tetragonal Ca3 In2 O6 in I4/mmm by DFT (PBEsol) -> atomic volume 14.4 Å3/atom